Computed values

- Ru7LiN2 (R3m): time-dependent r²SCAN energy of the dominant peak in the electron energy-loss spectrum from time-dependent DFT 30.4 eV
- AlMg2B6 (P6/mmm): time-dependent r²SCAN energy of the dominant peak in the electron energy-loss spectrum from time-dependent DFT 21.1 eV
- Mn2Li2N3 (C2/m): time-dependent r²SCAN energy of the dominant peak in the electron energy-loss spectrum from time-dependent DFT 21.9 eV
- Ir6MnLi (Pmmm): time-dependent r²SCAN energy of the dominant peak in the electron energy-loss spectrum from time-dependent DFT 31.0 eV
- MoRu3Os4 (P-6m2): time-dependent r²SCAN energy of the dominant peak in the electron energy-loss spectrum from time-dependent DFT 30.2 eV
- AlLiSiS4 (I-4): time-dependent r²SCAN energy of the dominant peak in the electron energy-loss spectrum from time-dependent DFT 18.9 eV
- OsRuW (Cmcm): time-dependent r²SCAN energy of the dominant peak in the electron energy-loss spectrum from time-dependent DFT 28.7 eV
- IrReB2 (Imm2): time-dependent r²SCAN energy of the dominant peak in the electron energy-loss spectrum from time-dependent DFT 28.5 eV
- Ru2B3 (R-3m): time-dependent r²SCAN energy of the dominant peak in the electron energy-loss spectrum from time-dependent DFT 27.7 eV
- Be3Si4CN6 (R3): time-dependent r²SCAN energy of the dominant peak in the electron energy-loss spectrum from time-dependent DFT 24.3 eV
- Tc2MoC2 (P-6m2): time-dependent r²SCAN energy of the dominant peak in the electron energy-loss spectrum from time-dependent DFT 28.4 eV
- Re8BC (P-6m2): time-dependent r²SCAN energy of the dominant peak in the electron energy-loss spectrum from time-dependent DFT 28.7 eV
- patronite VS4 (C2/c): time-dependent r²SCAN energy of the dominant peak in the electron energy-loss spectrum from time-dependent DFT 21.5 eV
- W5B4C (P-4m2): time-dependent r²SCAN energy of the dominant peak in the electron energy-loss spectrum from time-dependent DFT 27.4 eV